Simulation summary

| formula | space group | functional | shear modulus [GPa] | Young's modulus [GPa] | experiment |
|---|---|---|---|---|---|
| monoclinic Ag2In4Se7 | C2 | r²SCAN | 14 | 37 | - |
| cubic ThZrRu2 | Fm-3m | GGA-PBEsol | 26 | 74 | - |
| NaLi3Ag2BiSb | P-4m2 | r²SCAN | 22 | 57 | - |
| cubic Sc8O7 | Fm-3m | r²SCAN | 85 | 218 | - |
| monoclinic AgCuHgZnI6 | C2 | r²SCAN+rVV10 | 8 | 21 | - |
| Zr2AlN MAX phase | - | r²SCAN | 105 | 255 | - |
| Pt2TlBi3 | P-3m1 | r²SCAN+rVV10 | 9 | 26 | - |
| trigonal AgRh2Ir3Sb4Te2Se6 | P-3 | r²SCAN+rVV10 | 68 | 173 | - |
| tetragonal AcCdGa3 | I-4m2 | r²SCAN | 38 | 96 | - |
| tetragonal ZnSb2O4 (zinc antimonite) | P42/mbc | r²SCAN+rVV10 | 17 | 45 | - |
| tetragonal TiV4C | I4/mmm | GGA-PBEsol | 53 | 146 | - |
| LaY3Rh3PtSbTe3 | Amm2 | r²SCAN+rVV10 | 45 | 117 | - |
| orthorhombic Bi2Ti2O7 (bismuth pyrotitanate) | P212121 | r²SCAN+rVV10 | 59 | 154 | - |
| cubic Hf3NbNi2 | Fd-3m | r²SCAN | 46.7 | 127 | - |
| trigonal La2YC2 | P-3m1 | r²SCAN | 18 | 47 | - |
| orthorhombic PbSc2Te3Se | Pnma | r²SCAN | 23 | 58 | - |
| MoO3 | P2/c | r²SCAN+U | 42 | 89 | - |
| rhombohedral Ag3Cd5Ga9Te20 | R3 | r²SCAN+rVV10 | 13 | 33 | - |
| monoclinic Rb4FeCrO8 | P21/m | r²SCAN+U | 15 | 37 | - |
| tetragonal TaSiP | P4/nmm | r²SCAN | 117 | 291 | - |
| orthorhombic Cu2GeTe3 (copper germanium telluride) | Pnma | r²SCAN | 18 | 48 | - |
| monoclinic Sc2S3 (scandium sesquisulfide) | C2/m | r²SCAN | 39 | 97 | - |
| triclinic Sr4BeSi3B2O14 | P1 | r²SCAN | 68 | 173 | - |
| triclinic Lu7BiMo4O24 | P1 | r²SCAN+U | 72 | 188 | - |
| monoclinic FeO (ferrous oxide) | C2/c | r²SCAN+U | 63 | 167 | FeO (cubic, Fm-3m): shear modulus 46.8 GPa (single crystal, isotropic average, zero-pressure intercept of linear fit below 4.7 GPa, GHz ultrasonic interferometry) |
| Sc18O4N13H | P4/mmm | r²SCAN | 147 | 354 | - |
| SbTeSe | C2/m | r²SCAN+D4 | 13 | 32 | - |
| orthorhombic KHgCl3 | Pnma | r²SCAN+rVV10 | 10 | 25 | - |
| Ge3Se2S | Pnma | r²SCAN+rVV10 | 21 | 50 | - |
| monoclinic Zn2Te3O8 | C2/c | r²SCAN | 21 | 54 | - |
| rhombohedral Ti6HgB8C | R3m | r²SCAN | 152 | 370 | - |
| cubic HgCd3Te4 | P-43m | r²SCAN+rVV10 | 13 | 37 | - |